Computed values

- Sr6ZnOs2O12 [C2/m]: DFT-r2SCAN electrons per atom (filled shells, Zn 3d) 9.9, band centre from the valence band top (filled shells, Zn 3d) -5.06 eV, electrons per atom (filled shells, Os 5d) 5.3, band centre from the valence band top (filled shells, Os 5d) -4.47 eV, electrons per atom (filled shells, O 2p) 5.2, band centre from the valence band top (filled shells, O 2p) -3.21 eV
- Ti4CrIn3 [P4/mmm]: DFT-r2SCAN electrons per atom (filled shells, In 5p) 2.5, band centre from the Fermi level (filled shells, In 5p) -3.10 eV
- DyCo6Ge6 [P6/mmm]: DFT-r2SCAN electrons per atom (filled shells, Dy 5d) 2.6, band centre from the Fermi level (filled shells, Dy 5d) -3.95 eV, electrons per atom (filled shells, Co 3d) 8.0, band centre from the Fermi level (filled shells, Co 3d) -1.94 eV, electrons per atom (filled shells, Ge 4s) 1.4, band centre from the Fermi level (filled shells, Ge 4s) -9.32 eV
- SrSnS3 [R-3]: r2SCAN+rVV10 electrons per atom (filled shells, Sn 5s) 1.2, band centre from the valence band top (filled shells, Sn 5s) -7.48 eV, electrons per atom (filled shells, Sn 5p) 2.0, electrons per atom (filled shells, S 3p) 4.9, band centre from the valence band top (filled shells, S 3p) -1.50 eV
- Mg4NiIn [C2/c]: DFT-r2SCAN electrons per atom (filled shells, Ni 3d) 9.1, band centre from the Fermi level (filled shells, Ni 3d) -1.64 eV, electrons per atom (filled shells, In 5s) 1.7, band centre from the Fermi level (filled shells, In 5s) -5.71 eV, electrons per atom (filled shells, In 5p) 3.6, band centre from the Fermi level (filled shells, In 5p) -2.38 eV
- K2Li2USe4 [C2/m]: r2SCAN+rVV10 electrons per atom (filled shells, K 3p) 6.0, band centre from the valence band top (filled shells, K 3p) -14.41 eV, electrons per atom (filled shells, U 6d) 2.4, electrons per atom (filled shells, U 5f) 2.9, band centre from the valence band top (filled shells, U 5f) -1.02 eV, electrons per atom (filled shells, Se 4p) 4.9
- CrPd14Ge [P4/mmm]: DFT-r2SCAN electrons per atom (filled shells, Cr 3d) 4.8, band centre from the Fermi level (filled shells, Cr 3d) -1.85 eV, electrons per atom (filled shells, Pd 4d) 9.3, band centre from the Fermi level (filled shells, Pd 4d) -2.63 eV, electrons per atom (filled shells, Ge 4s) 1.4, band centre from the Fermi level (filled shells, Ge 4s) -9.10 eV
- MgZr2Pt9 [P4/mmm]: DFT-r2SCAN electrons per atom (filled shells, Zr 4d) 2.9, band centre from the Fermi level (filled shells, Zr 4d) -3.67 eV, electrons per atom (filled shells, Pt 5d) 9.0, band centre from the Fermi level (filled shells, Pt 5d) -3.46 eV
- CsAsP2Se7 [C2]: r2SCAN+rVV10 electrons per atom (filled shells, Se 4p) 4.4, band centre from the valence band top (filled shells, Se 4p) -2.35 eV
- La6ZnAl5 [Cmmm]: DFT-r2SCAN electrons per atom (filled shells, Al 3p) 1.9, band centre from the Fermi level (filled shells, Al 3p) -1.34 eV
- CoPdAs4 [P2/m]: DFT-r2SCAN electrons per atom (filled shells, As 4p) 3.4, band centre from the Fermi level (filled shells, As 4p) -3.54 eV
- MgNiPdGa [F-43m]: DFT-r2SCAN electrons per atom (filled shells, Ni 3d) 9.0, band centre from the Fermi level (filled shells, Ni 3d) -1.69 eV, electrons per atom (filled shells, Pd 4d) 9.4, band centre from the Fermi level (filled shells, Pd 4d) -3.79 eV, electrons per atom (filled shells, Ga 4s) 1.3, band centre from the Fermi level (filled shells, Ga 4s) -7.30 eV